crystal  case  method  ²⁷Al C<sub>Q</sub> [MHz]  ∫(ρ↑ − ρ↓) dV over the atom's Voronoi cell [electrons]
aluminum nitride (AlN)  oxygen-for-nitrogen substitution paired with a zirconium-for-aluminum substitution, charge +1, spin 1/2, about Cs symmetry, nucleus: Al with 4 N at 1.87 to 1.90 Å, 3.3 Å from the atom with the most spin  PBEsol on HSE06 geometries  -1.97  0.018
alpha-aluminum oxide  magnesium-for-aluminum substitution paired with a magnesium-for-aluminum substitution, charge 0, spin 1, about Ci symmetry, nucleus: Al with 6 O at 1.83 to 2.01 Å, 1.84 Å from the atom with the most spin, mean of 2 alike  DD-PBE0 on HSE06 geometries  2.78  -0.008